DFT results

Within r2SCAN meta-GGA, tetragonal Na₂LiSbS₄ (I4̄, no. 82) (I4̄ ordering, 33% unlike pairs) is found to have a D(E) averaged from about 0.4 eV below to about 0.4 eV above EF of 0.593 states/eV per atom. Ag2SbOF5 (Imm2) was studied in DFT (PBEsol) (remark: doubtful: two programs disagree under PBEsol), where its theoretical lowest direct band-gap energy E_dir equals 1.081 eV. Within PET-MAD-S 1.6 (machine-learned potential), rhombohedral K₅H₄Br (R3̄m, no. 166) is found to have an elastic constant C44 of 13.77 GPa, a Poisson's ratio (Hill) of 0.196, a longitudinal sound speed in the polycrystalline material of 3.955 km/s, a polycrystalline transverse sound velocity of 2.433 km/s and a Debye temperature (elastic) of 272.3 K. Cu6PbWTe8 (F-43m) was studied in CAM-B3LYP, where its theoretical band-gap energy equals 2.12 eV.